Relaxed structures from a DFT study of the aqueous cleavage of the Si-Si bond of SiH(OH)2-SiH3 (a cluster model of silicon) by OH⁻ with N(CH3)4⁺; 3 further explicit waters, its parts already together

They can include metastable forms and fragments. Learned potentials proposed many of the starting structures.

The reactants' complex (4 C, 25 H, 1 N, 6 O and 2 Si atoms, singlet), relaxed in B3LYP-D4 in a continuum of water:
38
pbc="F F F"
O 1.203 -1.116 1.675
Si 0.632 -2.272 0.622
O 0.693 -1.833 -0.923
Si -1.579 -2.699 1.338
O 2.014 -3.365 -2.657
C -1.23 1.505 1.85
N -0.979 2.174 0.532
C -1.874 3.368 0.398
C -1.262 1.209 -0.58
C 0.453 2.61 0.462
O -1.523 -1.654 -2.368
O 3.356 0.319 0.767
O 2.216 0.167 -1.693
H 2.02 -0.625 1.409
H 1.445 -3.516 0.841
H -0.688 -1.731 -1.82
H -2.488 -1.545 1.093
H -1.655 -3.012 2.796
H -2.155 -3.87 0.617
H 1.565 -4.223 -2.674
H -1.018 2.224 2.65
H -0.567 0.636 1.928
H -2.28 1.19 1.886
H -2.916 3.03 0.449
H -1.656 4.061 1.219
H -1.675 3.846 -0.568
H -0.595 0.348 -0.476
H -1.081 1.716 -1.535
H -2.309 0.891 -0.508
H 0.641 3.317 1.279
H 1.091 1.727 0.566
H 0.624 3.091 -0.508
H -1.573 -2.487 -2.858
H 1.504 -2.823 -1.988
H 4.191 -0.173 0.783
H 3.06 0.302 -0.18
H 1.62 -0.601 -1.424
H 2.776 -0.184 -2.401

The products' complex (4 C, 25 H, 1 N, 6 O and 2 Si atoms, singlet), relaxed in B3LYP-D4 in a continuum of water:
38
pbc="F F F"
O -1.04 -0.414 -1.521
Si -1.917 -1.198 -0.452
O -2.919 -0.219 0.465
Si -0.376 -3.563 -3.415
O 1.564 -2.571 0.159
C 1.458 2.895 2.584
N 0.7 1.793 1.91
C 1.563 0.57 1.82
C -0.531 1.472 2.703
C 0.304 2.225 0.53
O 1.546 -0.537 -1.634
O -1.054 -1.963 0.735
O -1.688 2.013 -2.321
H -0.359 -3.83 -1.959
H -2.805 -2.205 -1.097
H -3.548 0.328 -0.028
H -1.702 -3.038 -3.818
H -0.111 -4.828 -4.147
H 0.678 -2.578 -3.757
H -0.121 -2.219 0.532
H 0.813 3.781 2.634
H 1.732 2.564 3.592
H 2.357 3.11 1.994
H 2.45 0.813 1.223
H 1.854 0.274 2.835
H 0.986 -0.226 1.339
H -1.149 2.375 2.765
H -1.076 0.673 2.19
H -0.224 1.149 3.705
H -0.228 1.4 0.044
H 1.214 2.471 -0.031
H -0.344 3.105 0.614
H 1.76 -0.846 -2.526
H 0.531 -0.478 -1.611
H 1.665 -1.868 -0.537
H 1.612 -3.41 -0.323
H -1.461 1.079 -2.023
H -2.129 1.9 -3.174

An intermediate (4 C, 25 H, 1 N, 6 O and 2 Si atoms, singlet), relaxed in B3LYP-D4 in a continuum of water:
38
pbc="F F F"
O 3.213 0.33 -1.192
Si 2.132 1.388 -0.181
O 1.148 2.541 0.797
Si 0.963 1.945 -2.163
O 1.543 0.059 0.722
C -1.15 -1.407 -1.322
N -2.067 -1.259 -0.145
C -2.123 0.181 0.268
C -1.55 -2.084 0.996
C -3.441 -1.726 -0.519
O 2.321 -1.947 -2.325
O 0.656 0.135 3.331
O 1.582 2.823 3.422
H 4.071 0.156 -0.774
H 3.333 2.11 0.345
H 0.189 2.413 0.735
H -0.454 2.358 -1.922
H 0.91 0.861 -3.189
H 1.603 3.113 -2.846
H 1.88 -0.789 0.398
H -1.127 -2.463 -1.615
H -1.532 -0.789 -2.142
H -0.15 -1.073 -1.025
H -2.494 0.772 -0.578
H -1.112 0.5 0.542
H -2.799 0.271 1.126
H -1.514 -3.133 0.678
H -0.548 -1.727 1.256
H -2.23 -1.965 1.847
H -4.097 -1.609 0.351
H -3.381 -2.78 -0.815
H -3.8 -1.114 -1.355
H 1.474 -1.714 -2.733
H 2.64 -1.096 -1.915
H 0.941 0.044 2.392
H 0.959 1.04 3.555
H 2.539 2.88 3.567
H 1.474 2.755 2.43

An intermediate (4 C, 25 H, 1 N, 6 O and 2 Si atoms, singlet), relaxed in B3LYP-D4 in a continuum of water:
38
pbc="F F F"
O 1.084 -0.974 -2.281
Si -0.422 -1.092 -2.936
O -1.521 -0.204 -2.103
Si 2.362 2.02 -1.955
O -0.82 -2.685 -2.966
C -0.933 0.963 2.934
N -0.164 1.372 1.714
C 0.877 2.381 2.092
C 0.501 0.168 1.115
C -1.101 1.974 0.71
O 1.76 -2.736 -0.284
O -2.509 -1.503 0.084
O -0.793 -3.618 -0.382
H 1.495 -0.038 -2.18
H -0.441 -0.602 -4.324
H -1.91 -0.604 -1.282
H 1.376 3.172 -1.764
H 3.266 2.359 -0.771
H 3.215 2.682 -3.035
H -0.856 -3.152 -2.095
H -1.686 0.224 2.639
H -0.232 0.528 3.656
H -1.414 1.853 3.356
H 0.375 3.254 2.526
H 1.43 2.666 1.189
H 1.553 1.924 2.825
H 1.185 -0.258 1.859
H -0.271 -0.558 0.843
H 1.053 0.484 0.223
H -1.86 1.229 0.452
H -0.524 2.255 -0.178
H -1.568 2.858 1.16
H 2.036 -2.249 0.507
H 1.595 -2.047 -0.973
H -1.966 -2.324 0.026
H -3.42 -1.793 -0.075
H -0.907 -4.544 -0.12
H 0.157 -3.387 -0.203
